| compound | symmetry | case | functional | unrelaxed formation energy [eV] | change of net moment [μB] |
|---|---|---|---|---|---|
| vanadium selenide V3Se4 | C2/m, #12 | v_{Se}^0 center, site 4i at 0.11 0 0.45, Se-rich | DFT-r2SCAN | 3.56 | 1.8 |